Simulation summary

[r²SCAN] orthorhombic Sr₃MgAl (Cmcm): interband ε2 (0.5 eV) = 82, interband ε2 (0.75 eV) = 41, interband ε2 (1 eV) = 24, interband ε2 (1.25 eV) = 20, interband ε2 (1.5 eV) = 16, interband ε2 (2 eV) = 7.5
[r²SCAN] hexagonal TiNbSnC (P6₃mc): interband ε2 (3 eV) = 15, interband ε2 (5 eV) = 13
[r²SCAN] orthorhombic FeNi₂Zn (Cmmm): interband ε2 (0.5 eV) = 57, interband ε2 (0.75 eV) = 34, interband ε2 (1 eV) = 22, interband ε2 (1.25 eV) = 21, interband ε2 (1.5 eV) = 19, interband ε2 (2 eV) = 20
[r²SCAN] tetragonal Ba₂Au₅Ga₃ (P4̄m2): interband ε2 (3 eV) = 6.9, interband ε2 (5 eV) = 6.2
[r²SCAN] monoclinic LaNb₂O₆ (C2/m): interband ε2 (3 eV) = 0.06, interband ε2 (5 eV) = 5.2
[r²SCAN] MgPt2Zn (P4/mmm): interband ε2 (0.5 eV) = 92, interband ε2 (0.75 eV) = 24, interband ε2 (1 eV) = 16, interband ε2 (1.25 eV) = 15, interband ε2 (1.5 eV) = 17, interband ε2 (2 eV) = 16
[r²SCAN] orthorhombic BaMg₂Zn₆ (Immm): interband ε2 (0.5 eV) = 54, interband ε2 (0.75 eV) = 56, interband ε2 (1 eV) = 47, interband ε2 (1.25 eV) = 36, interband ε2 (1.5 eV) = 22, interband ε2 (2 eV) = 18
[r²SCAN] ScOs2 (P63/mmc): interband ε2 (3 eV) = 19, interband ε2 (5 eV) = 11
[r²SCAN] hexagonal Sc₂Se (P6₃/mmc): interband ε2 (3 eV) = 7.7, interband ε2 (5 eV) = 7.7
[r²SCAN] tetragonal Ca₂CuZn₇ (P4̄m2): interband ε2 (0.5 eV) = 78, interband ε2 (0.75 eV) = 43, interband ε2 (1 eV) = 22, interband ε2 (1.25 eV) = 16, interband ε2 (1.5 eV) = 18, interband ε2 (2 eV) = 7.9
[r²SCAN] BaSrAl (I4mm): interband ε2 (3 eV) = 6.1, interband ε2 (5 eV) = 3.1
[r²SCAN] orthorhombic La₆Zn₅Ga (Cmmm): interband ε2 (3 eV) = 8.3, interband ε2 (5 eV) = 6.3
[r²SCAN] tetragonal Ca₂Ni₇GaP₃ (I4̄m2): interband ε2 (3 eV) = 7.3, interband ε2 (5 eV) = 5.7
[r²SCAN] tetragonal Nb₅Pd₄Pt (P4/mmm): interband ε2 (0.5 eV) = 55, interband ε2 (0.75 eV) = 43, interband ε2 (1 eV) = 42, interband ε2 (1.25 eV) = 44, interband ε2 (1.5 eV) = 40, interband ε2 (2 eV) = 24
[r²SCAN+rVV10] monoclinic Y₄RhTe₂Se (P2/m): interband ε2 (3 eV) = 9.1, interband ε2 (5 eV) = 11
[r²SCAN] HfNbGeC (P-3m1): interband ε2 (0.5 eV) = 57, interband ε2 (0.75 eV) = 46, interband ε2 (1 eV) = 37, interband ε2 (1.25 eV) = 23, interband ε2 (1.5 eV) = 21, interband ε2 (2 eV) = 19
[r²SCAN] La3ScGe2 (Immm): interband ε2 (3 eV) = 13, interband ε2 (5 eV) = 7.8
[r²SCAN] TiTaAl6 (P4/mmm): interband ε2 (0.5 eV) = 35, interband ε2 (0.75 eV) = 21, interband ε2 (1 eV) = 17, interband ε2 (1.25 eV) = 15, interband ε2 (1.5 eV) = 21, interband ε2 (2 eV) = 24
[r²SCAN] tetragonal RhZn₂ (I4₁/amd): interband ε2 (3 eV) = 9.8, interband ε2 (5 eV) = 9.8
[r²SCAN] rhombohedral Sc₃HfRh₄ (R3̄m): interband ε2 (3 eV) = 6.8, interband ε2 (5 eV) = 14
[r²SCAN] rhombohedral HfZrCu₆ (R3̄): interband ε2 (3 eV) = 16, interband ε2 (5 eV) = 10
[r²SCAN] orthorhombic Ta₁₄NbRu (Cmmm): interband ε2 (0.5 eV) = 115, interband ε2 (0.75 eV) = 42, interband ε2 (1 eV) = 20, interband ε2 (1.25 eV) = 15, interband ε2 (1.5 eV) = 17, interband ε2 (2 eV) = 15
[r²SCAN] cubic Sr₄MgRh₃O₁₂ (Im3̄m): interband ε2 (0.5 eV) = 40, interband ε2 (0.75 eV) = 20, interband ε2 (1 eV) = 4.3, interband ε2 (1.25 eV) = 6.5, interband ε2 (1.5 eV) = 7.8, interband ε2 (2 eV) = 6.2
[r²SCAN] hexagonal Hf₆ZnBi₂ (P6̄2m): interband ε2 (3 eV) = 14, interband ε2 (5 eV) = 10